DFT results

Q: What does LDA give for Sn3Ge2Si (space group P3m1, No. 156)?
A: The DOS within ~0.4 eV of EF is 0.148 states/eV per atom.

Task: estimate the r2SCAN+rVV10 result for RuCuAl4 (space group I422, No. 97).
Answer: DOS within ~0.4 eV of EF 0.457 states/eV per atom

Task: estimate the r2SCAN+D3(BJ) result for Sb substituting for Sn in alpha-SnO (space group P4/nmm) (1 in 16).
Answer: DOS within ~0.4 eV of EF 0.073 states/eV per atom

Q: What does r²SCAN give for Zr on the Sc site in CsCl-type ScAg (1 out of 16)?
A: The DOS within ~0.4 eV of EF is 0.870 states/eV per atom.

Task: estimate the LDA result for β1-NiZn (space group P4/mmm, No. 123).
Answer: DOS within ~0.4 eV of EF 0.353 states/eV per atom

Q: What does PBEsol give for Cd2SO (space group P4/mmm, No. 123) (remark: doubtful)?
A: The DOS within ~0.4 eV of EF is 0.033 states/eV per atom.

Task: estimate the LDA result for full-Heusler LiPd2Ge.
Answer: DOS within ~0.4 eV of EF 0.468 states/eV per atom

Q: What does optB88-vdW give for MgAg (space group P4/mmm, No. 123) (+1.5% biaxial strain in the (001) plane)?
A: The DOS within ~0.4 eV of EF is 0.302 states/eV per atom.

Q: What does WC give for SnPb3 (space group P3m1, No. 156)?
A: The DOS within ~0.4 eV of EF is 0.311 states/eV per atom.

Task: estimate the LDA result for a neutral S interstitial in Ti3SnS8 (space group P-3m1) (36-atom cell) (remark: doubtful: the average over energy may be far from the value at the Fermi level itself, and can even change the other way).
Answer: DOS within ~0.4 eV of EF 0.181 states/eV per atom

Q: What does r²SCAN give for a neutral Al vacancy (site 3 of 3) in In3Al3N4As2 (space group P3m1, No. 156) (36-site supercell)?
A: The DOS within ~0.4 eV of EF is 0.104 states/eV per atom.

Q: What does r²SCAN give for Nb2W3Mo2 (space group R3m)?
A: The DOS within ~0.4 eV of EF is 0.434 states/eV per atom.

Task: estimate the optB88-vdW result for Si7C (space group P-1).
Answer: DOS within ~0.4 eV of EF 0.073 states/eV per atom

Task: estimate the PBE result for Ga on the Li site in LiIn2 (space group P-3m1, No. 164) (11.1% Ga doping) (remark: doubtful: the k-mesh, or the interpolation on it, may be too coarse).
Answer: DOS within ~0.4 eV of EF 0.421 states/eV per atom

Q: What does WC give for TaFe (space group Pm-3m)?
A: The DOS within ~0.4 eV of EF is 0.818 states/eV per atom, the DOS spin polarization near EF is 57.41 % and the largest local spin magnetic moment μ_spin is 1.064 μB.

Task: estimate the LDA result for Ti3Rh5 (space group Pbam, No. 55) (remark: doubtful: the average over energy may be far from the value at the Fermi level itself, and can even change the other way).
Answer: DOS within ~0.4 eV of EF 0.543 states/eV per atom